Calculated properties

[DD-RSH-CAM] zinc blende GaAs, Fe_i center (remark: a lower state may be missing; this method missed its lab check on levels): zero-phonon energy for hole capture at a centre of charge +1 = 0.80 eV, E_rel (h⁺ capture at q = +1) = 0.33 eV, free-to-bound emission peak (radiative hole capture, initial q = +1) = 0.47 eV, emission FWHM at 300 K for hole capture in charge state +1 = 0.32 eV
[r2SCAN with HSE06 band edges] ferroelectric TaLiO3 (space group R3c, #161), Zn_i center (remark: a lower state may be missing; the guest may have taken a host atom's site): zero-phonon energy for hole capture at a centre of charge +1 = 4.95 eV, E_rel (h⁺ capture at q = +1) = 0.65 eV, average phonon energy ⟨ħω⟩ for hole trapping at a defect of charge +1 = 87 meV, HR factor S, lower limit (h⁺ capture, charge state +1) = 7.4, classical hole capture barrier from the configuration coordinate diagram (initial charge +1) = 7.14 eV, emission FWHM at 300 K for hole capture in charge state +1 = 0.58 eV
[DD-RSH-CAM] 2H-MoS2 (space group P6_3/mmc, #194), Be_Mo center: zero-phonon energy for hole capture at a centre of charge -2 = 0.95 eV, E_rel (h⁺ capture at q = -2) = 0.04 eV, free-to-bound emission peak (radiative hole capture, initial q = -2) = 0.91 eV, emission FWHM at 300 K for hole capture in charge state -2 = 0.10 eV
[DD-RSH-CAM] tetragonal TiBaO3 (space group P4mm, #99), Ta_Ti center (remark: the perfect host is probably unstable at 0 K; this method missed its lab check on levels): zero-phonon energy for hole capture at a centre of charge 0 = 3.56 eV, E_rel (h⁺ capture at q = 0) = 1.11 eV, average phonon energy ⟨ħω⟩ for hole trapping at a defect of charge 0 = 84 meV, HR factor S, lower limit (h⁺ capture, charge state 0) = 13.1, classical hole capture barrier from the configuration coordinate diagram (initial charge 0) = 1.36 eV, free-to-bound emission peak (radiative hole capture, initial q = 0) = 2.45 eV
[DD-RSH-CAM] zinc blende InAs (space group F-43m, #216), Bi_In center (remark: a charge may not be stable; a lower state may be missing; this method missed its lab check on levels): zero-phonon line (ZPL) for electron capture at q = +2 = 0.32 eV, Franck–Condon relaxation energy on electron trapping by the +2 charge state = 0.15 eV, mean phonon energy of the q → q − 1 electron-capture transition with q = +2 = 22 meV, lower bound on the HR factor for electron capture at charge +2 = 6.9, classical activation energy for non-radiative electron capture by a centre of charge +2 = 0.05 eV
[HSE06 hybrid DFT] zinc blende GaP, W_i center (remark: a lower state may be missing; this method missed its lab check on levels): zero-phonon line (ZPL) for electron capture at q = +1 = 1.16 eV, Franck–Condon relaxation energy on electron trapping by the +1 charge state = 0.17 eV, mean phonon energy of the q → q − 1 electron-capture transition with q = +1 = 28 meV, lower bound on the HR factor for electron capture at charge +1 = 6.0, classical activation energy for non-radiative electron capture by a centre of charge +1 = 1.46 eV, photoluminescence peak energy for radiative recombination of a conduction-band electron with the defect in charge state +1 = 1.00 eV
[DD-RSH-CAM] wurtzite AlN (space group P63mc), Cr on Al's site (remark: this method missed its lab check on levels): zero-phonon line (ZPL) for electron capture at q = +1 = 3.91 eV, Franck–Condon relaxation energy on electron trapping by the +1 charge state = 1.07 eV, mean phonon energy of the q → q − 1 electron-capture transition with q = +1 = 97 meV, lower bound on the HR factor for electron capture at charge +1 = 11.1, classical activation energy for non-radiative electron capture by a centre of charge +1 = 1.87 eV, photoluminescence peak energy for radiative recombination of a conduction-band electron with the defect in charge state +1 = 2.83 eV
[r2SCAN with HSE06 band edges] diamond (C), Pd_i center (remark: a lower state may be missing; not converged with the cell's size): zero-phonon energy for hole capture at a centre of charge -1 = 3.30 eV, E_rel (h⁺ capture at q = -1) = 0.22 eV, average phonon energy ⟨ħω⟩ for hole trapping at a defect of charge -1 = 100 meV, HR factor S, lower limit (h⁺ capture, charge state -1) = 2.2, classical hole capture barrier from the configuration coordinate diagram (initial charge -1) = 11.02 eV, emission FWHM at 300 K for hole capture in charge state -1 = 0.35 eV
[r2SCAN+rVV10 with HSE06 band edges] 2H-WS2, Ti_W center (remark: this method missed its lab check on levels): zero-phonon energy for hole capture at a centre of charge -2 = 0.85 eV, E_rel (h⁺ capture at q = -2) = 0.01 eV, emission FWHM at 300 K for hole capture in charge state -2 = 0.06 eV
[r2SCAN with HSE06 band edges] Al7ScN8 (space group Cm, #8), Ti_i center, ordered phase of the alloy (remark: a lower state may be missing; an unsure finite-size correction): zero-phonon line (ZPL) for electron capture at q = +3 = 2.92 eV, Franck–Condon relaxation energy on electron trapping by the +3 charge state = 0.69 eV, mean phonon energy of the q → q − 1 electron-capture transition with q = +3 = 79 meV, lower bound on the HR factor for electron capture at charge +3 = 8.7, classical activation energy for non-radiative electron capture by a centre of charge +3 = 1.80 eV, emission FWHM at 300 K for electron capture in charge state +3 = 0.58 eV
[DD-RSH-CAM] 3C-SiC, Mo_i center (remark: a lower state may be missing; this method missed its lab check on levels): zero-phonon line (ZPL) for electron capture at q = +2 = 1.50 eV, Franck–Condon relaxation energy on electron trapping by the +2 charge state = 0.75 eV, mean phonon energy of the q → q − 1 electron-capture transition with q = +2 = 55 meV, lower bound on the HR factor for electron capture at charge +2 = 13.6, classical activation energy for non-radiative electron capture by a centre of charge +2 = 0.18 eV, photoluminescence peak energy for radiative recombination of a conduction-band electron with the defect in charge state +2 = 0.74 eV
[DD-RSH-CAM] diamond cubic Si, F_Si center: zero-phonon line (ZPL) for electron capture at q = +1 = 0.60 eV, Franck–Condon relaxation energy on electron trapping by the +1 charge state = 0.11 eV, mean phonon energy of the q → q − 1 electron-capture transition with q = +1 = 39 meV, lower bound on the HR factor for electron capture at charge +1 = 2.8, classical activation energy for non-radiative electron capture by a centre of charge +1 = 0.56 eV, photoluminescence peak energy for radiative recombination of a conduction-band electron with the defect in charge state +1 = 0.49 eV
[r2SCAN with HSE06 band edges + a polaron self-interaction correction] MgO (space group Fm-3m, #225), Er_Mg center (remark: this method missed its lab check on levels): zero-phonon energy for hole capture at a centre of charge 0 = 6.29 eV, E_rel (h⁺ capture at q = 0) = 1.30 eV, average phonon energy ⟨ħω⟩ for hole trapping at a defect of charge 0 = 72 meV, HR factor S, lower limit (h⁺ capture, charge state 0) = 18.1, classical hole capture barrier from the configuration coordinate diagram (initial charge 0) = 4.76 eV, emission FWHM at 300 K for hole capture in charge state 0 = 0.77 eV
[DD-RSH-CAM] zinc blende ZnSe, As_Se center (remark: a lower state may be missing; this method missed its lab check on levels): zero-phonon line (ZPL) for electron capture at q = 0 = 2.15 eV, Franck–Condon relaxation energy on electron trapping by the 0 charge state = 0.45 eV, mean phonon energy of the q → q − 1 electron-capture transition with q = 0 = 25 meV, lower bound on the HR factor for electron capture at charge 0 = 18.2, classical activation energy for non-radiative electron capture by a centre of charge 0 = 1.61 eV, photoluminescence peak energy for radiative recombination of a conduction-band electron with the defect in charge state 0 = 1.70 eV
[HSE06 hybrid DFT] Dy2O3 (space group Ia-3), interstitial Li (remark: a lower state may be missing; the carriers may be the host's own; this method missed its lab check on levels): zero-phonon energy for hole capture at a centre of charge 0 = 5.00 eV, E_rel (h⁺ capture at q = 0) = 1.18 eV, average phonon energy ⟨ħω⟩ for hole trapping at a defect of charge 0 = 47 meV, HR factor S, lower limit (h⁺ capture, charge state 0) = 25.1, classical hole capture barrier from the configuration coordinate diagram (initial charge 0) = 3.07 eV, free-to-bound emission peak (radiative hole capture, initial q = 0) = 3.81 eV
[DD-RSH-CAM] GaInZnO4 (space group R3m, #160), Ca_Ga center (remark: a lower state may be missing; this method missed its lab check on levels): zero-phonon line (ZPL) for electron capture at q = 0 = 2.57 eV, Franck–Condon relaxation energy on electron trapping by the 0 charge state = 1.29 eV, mean phonon energy of the q → q − 1 electron-capture transition with q = 0 = 45 meV, lower bound on the HR factor for electron capture at charge 0 = 28.4, classical activation energy for non-radiative electron capture by a centre of charge 0 = 0.32 eV, photoluminescence peak energy for radiative recombination of a conduction-band electron with the defect in charge state 0 = 1.28 eV
[DD-RSH-CAM] 2H-WSe2, Hf_W center: zero-phonon energy for hole capture at a centre of charge -2 = 0.77 eV, E_rel (h⁺ capture at q = -2) = 0.03 eV, free-to-bound emission peak (radiative hole capture, initial q = -2) = 0.74 eV, emission FWHM at 300 K for hole capture in charge state -2 = 0.09 eV
[r2SCAN with HSE06 band edges] Al7InN8 (space group Cm, #8), Bi_In center, ordered phase of the alloy: zero-phonon line (ZPL) for electron capture at q = +2 = 2.64 eV, Franck–Condon relaxation energy on electron trapping by the +2 charge state = 0.63 eV, mean phonon energy of the q → q − 1 electron-capture transition with q = +2 = 85 meV, lower bound on the HR factor for electron capture at charge +2 = 7.4, classical activation energy for non-radiative electron capture by a centre of charge +2 = 1.61 eV, emission FWHM at 300 K for electron capture in charge state +2 = 0.57 eV
[DD-RSH-CAM] cubic Sc2O3 (space group Ia-3), interstitial Mg (remark: a lower state may be missing; the carriers may be the host's own; this method missed its lab check on levels): zero-phonon energy for hole capture at a centre of charge +1 = 5.80 eV, E_rel (h⁺ capture at q = +1) = 1.14 eV, average phonon energy ⟨ħω⟩ for hole trapping at a defect of charge +1 = 65 meV, HR factor S, lower limit (h⁺ capture, charge state +1) = 17.6, classical hole capture barrier from the configuration coordinate diagram (initial charge +1) = 4.77 eV, free-to-bound emission peak (radiative hole capture, initial q = +1) = 4.66 eV
[HSE06 hybrid DFT] t-Te, Ru_i center (remark: an unsure finite-size correction; a lower state may be missing; a charge may not be stable; this method missed its lab check on levels): zero-phonon line (ZPL) for electron capture at q = +1 = 0.37 eV, Franck–Condon relaxation energy on electron trapping by the +1 charge state = 0.07 eV, photoluminescence peak energy for radiative recombination of a conduction-band electron with the defect in charge state +1 = 0.30 eV, emission FWHM at 300 K for electron capture in charge state +1 = 0.14 eV
[HSE06 hybrid DFT] α-BeO, As_Be center: zero-phonon energy for hole capture at a centre of charge 0 = 5.21 eV, E_rel (h⁺ capture at q = 0) = 1.72 eV, average phonon energy ⟨ħω⟩ for hole trapping at a defect of charge 0 = 77 meV, HR factor S, lower limit (h⁺ capture, charge state 0) = 22.2, classical hole capture barrier from the configuration coordinate diagram (initial charge 0) = 1.77 eV, free-to-bound emission peak (radiative hole capture, initial q = 0) = 3.49 eV
[HSE06 hybrid DFT] h-BN (space group P6_3/mmc, #194), Ti_i center (remark: a lower state may be missing; this method missed its lab check on levels): zero-phonon line (ZPL) for electron capture at q = +2 = 3.90 eV, Franck–Condon relaxation energy on electron trapping by the +2 charge state = 0.30 eV, mean phonon energy of the q → q − 1 electron-capture transition with q = +2 = 133 meV, lower bound on the HR factor for electron capture at charge +2 = 2.3, classical activation energy for non-radiative electron capture by a centre of charge +2 = 10.70 eV, photoluminescence peak energy for radiative recombination of a conduction-band electron with the defect in charge state +2 = 3.60 eV
[r2SCAN with HSE06 band edges + a polaron self-interaction correction] alpha-Si3N4, Ca_Si center, 6c site, 4-fold coordinated by nitrogen, average site–N distance 1.74 Å: zero-phonon line (ZPL) for electron capture at q = -1 = 3.01 eV, Franck–Condon relaxation energy on electron trapping by the -1 charge state = 0.86 eV, mean phonon energy of the q → q − 1 electron-capture transition with q = -1 = 91 meV, lower bound on the HR factor for electron capture at charge -1 = 9.5, classical activation energy for non-radiative electron capture by a centre of charge -1 = 1.33 eV, emission FWHM at 300 K for electron capture in charge state -1 = 0.68 eV
[HSE06 hybrid DFT] monoclinic ZrO2 (space group P21/c), Au on Zr's site (remark: a charge may not be stable): zero-phonon energy for hole capture at a centre of charge -2 = 3.30 eV, E_rel (h⁺ capture at q = -2) = 1.28 eV, average phonon energy ⟨ħω⟩ for hole trapping at a defect of charge -2 = 65 meV, HR factor S, lower limit (h⁺ capture, charge state -2) = 19.6, classical hole capture barrier from the configuration coordinate diagram (initial charge -2) = 0.80 eV, free-to-bound emission peak (radiative hole capture, initial q = -2) = 2.02 eV